Computed values

formula, space group, method, remark, result
Ca3YTe4, R-3m, r²SCAN+rVV10, -, V/N 30.9 Å^3/atom
Tb3Si2S8I, C2/c, r²SCAN+rVV10, 4f moments left out, net magnetic moment μ 0.00 μB per atom
Fe2BeSi, I4/mmm, r2SCAN, -, calculated density 6.24 g/cc; energy above the convex hull of competing phases 72 meV per atom; cohesive energy per atom 4.62 eV atom⁻¹; total DOS at the Fermi energy 0.55 per eV per atom
tin tetraborate, Pmn21, an optimally tuned hybrid (PBE-based), -, optimally tuned short-range exact-exchange fraction 46.1 %; spread of the WF selected for tuning 1.76 Å²